monoclinic Rb2Sn3Te5 in C2/m, no. 12; vdW-DF-cx; atomic volume: 38.7 A^3/atom
tetragonal WIn2OF5 in I4mm, no. 107, at 6 GPa; SevenNet-l3i5 (machine-learned potential); atomic volume: 15.9 A^3/atom
cubic WPt7 in Fm-3m, no. 225; r²SCAN; atomic volume: 15.3 A^3/atom
monoclinic Pb3Sn2HgTe6 in C2/m, no. 12; r²SCAN; atomic volume: 32.9 A^3/atom